* Ag at the Σ7 (111) twist grain boundary in fcc Cu, substituting for Cu, 2.58 solute atoms per nm²: LAK + Landauer transport (remark: the same calculation in r2SCAN missed its lab check on pure metals' clean boundaries; the solute changed the boundary's structure; may not be converged) solute-induced increase in specific grain boundary resistance 0.016 fΩ m², resistance-area product 0.121 fΩ m², mean electron reflectance 11.9 %, Landauer–Büttiker conductance per unit area 0.9830 ×10¹⁵ S/m²
* B solute at the bcc Mo Σ7 (321)[-111] STGB, interstitial, 5.38 solute atoms per nm²: r2SCAN + Landauer transport (remark: this method missed its lab check on pure metals' clean boundaries; the solute changed the boundary's structure; may not be converged) solute-induced increase in specific grain boundary resistance 0.118 fΩ m², resistance-area product 0.885 fΩ m², mean electron reflectance 51.3 %, Landauer–Büttiker conductance per unit area 0.5799 ×10¹⁵ S/m²
* interstitial C at the asymmetric 64° grain boundary (8 -9 1 12)/(3 2 -5 -18) in hcp Ru, site ranked 78 of 106 from the most stable by a learned potential, 0.8 solute atoms per nm²: LAK + Landauer transport (remark: the same calculation in r2SCAN missed its lab check on pure metals' clean boundaries; it moved off that site as it relaxed) solute-induced increase in specific grain boundary resistance 0.056 fΩ m², resistance-area product 0.754 fΩ m², average reflection probability R for electrons incident from the (8 -9 1 12) grain 55.7 %, average reflection probability R for electrons incident from the (3 2 -5 -18) grain 57.6 %, Landauer–Büttiker conductance per unit area 0.7509 ×10¹⁵ S/m²